First-principles data

r²SCAN on r²SCAN+rVV10 geometries predicts that a surface W atom (bonded to 10 W, and to O of the adsorbate; level with the adsorbate-free surface's top heavy atom; one of 3 alike) beside the adsorbed product of the step MoO2Cl2 → MoOCl2* + O* on bare W(110) (coverage 0.88 per nm²) (remark: the product may have lower forms) has a Bader effective charge of tungsten in the ground state of 0.32 e, a net Bader charge of the core-ionized tungsten atom, core-hole charge included of -0.23 e and a max–min spread in initial-state W 4f7/2 chemical shifts among like atoms of 0.41 eV.

GGA-PBEsol gives Sc3Ni2Si3 (Cmcm) (r2SCAN structure, axes a < b < c) an areal ballistic conductance for transport normal to the (111) plane of 0.313 ×10¹⁵ S/m².

RPBE//rev-vdW-DF2 predicts that B–F bond scission in adsorbed BF on Mo(321) with a B precoverage of 23.4 × 10^14 cm⁻² (1.11 nm² cell) (remark: the surface itself rearranges; the layer rearranges into a lower form than its reference; the layer has a lower arrangement that the search missed) has a reverse activation barrier from the separately adsorbed products of 0.58 eV.

HSE06 on r²SCAN geometries gives an H atom (neighbours In at 1.78 Å (which has 4 O), In at 2.28 Å (5 O); nearest O at 2.47 and 2.51 Å) at interstitial H (charge -1; as H on metal; nearest metals In at 1.8 Å, In at 2.3 Å, Zn at 2.4 Å, Zn at 3.0 Å and Zn at 3.1 Å) in amorphous In-Ga-Zn oxide (In:Ga:Zn = 2:1:1) (remark: such values missed their lab check, which had only other elements; a learned potential made the glass; usually not the lowest form at this charge) a C_Q(²H) of 0.066 MHz and a ηQ of 0.05.

r²SCAN predicts that a Ga atom (bonded to 4 O; 3.99 Å from the defect) at interstitial H (charge -1; as H on metal; nearest metals Ga at 1.6 Å, Ga at 1.9 Å, Ga at 2.6 Å, Zn at 2.7 Å and Zn at 3.2 Å) in non-crystalline Ga-Zn oxide of metal composition Ga:Zn = 2:1 (remark: not checked against measurements; a learned potential made the glass; usually not the lowest form at this charge; without the cell's charged background, about 0.2 eV higher per unit of positive charge; with the core hole its sign may differ) has a Ga 1s binding energy shift in the initial-state approximation, relative to the Ga mean in the pristine film of 0.64 eV and a Ga 1s BE shift (initial state only, same atom, defective minus pristine) of -0.04 eV.

PBEsol ΔSCF on r²SCAN geometries gives B on Si's site next to a vacancy of O in Si2N2O (Cmc21) (charge -1, atom: N with 1 B at 1.50 Å and 2 Si at 1.73 Å, 1.5 Å from the defect) (remark: such values missed their lab check) a ΔEB(N 1s) relative to the perfect crystal of -0.60 eV.

r²SCAN+rVV10 predicts that the etch step (*Ge)3GeF + F2(g) → (*Ge)2GeF2 + *GeF (F2 breaking the Ge-Ge back bond) on Ge(111), with one H on each top Ge atom (1.25 nm² cell) (remark: its k-points omit Γ, so the gap may be too wide) has an E_HOMO (slab, before reaction, vs. vacuum) of -4.99 eV, a pre-reaction lowest unoccupied energy level of the slab with respect to vacuum of -3.50 eV, a highest occupied energy level of the slab relative to vacuum after the reaction step and removal of any gaseous product of -5.23 eV and a lowest unoccupied energy level of the slab relative to vacuum after the reaction step and removal of any gaseous product of -3.61 eV.

r²SCAN+rVV10 predicts that H₂S on the hydroxylated (001) facet of monoclinic-phase ZrO₂ bearing 7.5 bridging OH nm⁻² (coverage 0.93 per nm², intact) has an E_def,surf of 0.10 eV, an E(adsorbate in adsorbed geometry) − E(relaxed free adsorbate) of 0.01 eV, an interaction energy of adsorbate and substrate frozen in their adsorbed geometries of -0.69 eV, a nonlocal correlation contribution to the adsorption energy (dispersion) of -0.19 eV, a zero-point energy change upon adsorption (ΔZPE) of 0.07 eV and a highest adsorbate harmonic frequency of 2703 cm-1.

r²SCAN+rVV10 gives wurtzite GaN co-doped with Sr (25% of cation sites) and Hf (25% of cation sites) (stress-free, one quasi-random Ga24Sr12Hf12N48 cell, single domain) (remark: this method missed its lab check; uncertain, as one strain is very soft) a piezoelectric charge coefficient (d33) of 20.6 pm/V, a piezoelectric charge coefficient (d31) of -7.1 pm/V and a piezoelectric charge coefficient (d15) of -5.5 pm/V.

r²SCAN predicts that H interstitial in amorphous In-Ga-Zn-O (In:Ga:Zn = 2:3:1) (174-atom sample no. 3) (remark: a learned potential made the glass; not checked against measurements; the RPA puts such levels lower in energy) has a charge transition level ε(+1/-1) below the CBM using the lowest-energy site of each charge state (-1 state restricted to the hydride) of -0.83 eV.

RPBE//r²SCAN+rVV10 predicts that the reaction Cl* + H* → HCl(g) (recombinative desorption) at neighbouring atoms of two dimers in one row (Si-Cl and Si-H) on otherwise H-covered Si(001)-2×1, calculated in a cell of four dimers (1.18 nm² cell) (remark: r2SCAN+rVV10 missed its lab check on barriers; a lower path may exist; the saddle may be that of another motion) has a barrier height of 2.83 eV, a backward barrier from the adsorbed products of -0.01 eV and an effective energy barrier including the desorption step (largest climb from any state to any later state) of 2.84 eV.

harmonic transition-state theory on optB88-vdW//rev-vdW-DF2 predicts that the reaction Ru(C6H6)* + O* → Ru* + cyclo[CH(O)CHCHCHCHCH]* on Ru(0001) (remark: the same calculation in rev-vdW-DF2 missed its lab check on barriers; the saddle is only one stage's, and another may be higher; the barrier may be too low, as DFT didn't follow the whole path; DFT didn't follow the whole path) has a log10 of the forward rate constant in site⁻¹ s⁻¹ at 200 °C and unit coverages of -13.8, a log10 of the forward rate constant in site⁻¹ s⁻¹ at 300 °C and unit coverages of -9.5, a log10 of the forward rate constant in site⁻¹ s⁻¹ at 400 °C and unit coverages of -6.5 and a log10 of the reverse reaction rate per site in s⁻¹ at unit coverages and 300 °C of 1.1.